Computed values

When Ba<sub>2</sub>ZnCdO<sub>2</sub>Se<sub>2</sub> (space group Pm, monoclinic) is calculated with LDA (remark: doubtful: it includes the strain energy of another functional's geometry), the formation energy from the elements is -1.68 eV/atom.

When the Ba<sub>4</sub>HgCdSn<sub>2</sub>(10-10) surface (space group R-3m, rhombohedral) (8.7 Å slab) is calculated with PBE, the workfunction is 2.75 eV.

When a neutral O interstitial in MnS (space group R-3m) (28-atom cell, Mn-rich) is calculated with PBE (remark: doubtful: it includes the strain energy of another functional's geometry), the E<sub>form</sub> is 0.66 eV.

We ran r²SCAN+rVV10 on As substituting for Te in a sheet of MoTe2 (12.5% As) and found that its total spin moment per cell is 1 Bohr magnetons and its highest spin moment of any atom is 0.249 Bohr magnetons.

When the (11-20) facet of cadmium tin arsenide (CdSnAs<sub>2</sub>) (space group R-3m, rhombohedral) (4.0 Å slab) is calculated with r2SCAN, the mean nearest-neighbour distance is 2.528 Å, the film thickness (nucleus to nucleus) is 3.406 Å and the separation of the closest pair of atoms is 2.493 Å.

When Al<sub>2</sub>SnO<sub>5</sub> (space group Cmcm, orthorhombic) is calculated with LDA, the effective mass of electrons is 0.38 m_0.

We ran PET-OMat-S (machine-learned potential) on a neutral S self-interstitial in CdZnS<sub>2</sub> (space group P-4m2, tetragonal) (pure-element reservoirs, 32-atom supercell) and found that its E<sub>form</sub> is 1.59 eV.

We ran PBEsol on a sheet of ZrS3 and found that its ionization potential (IP) is 5.93 eV.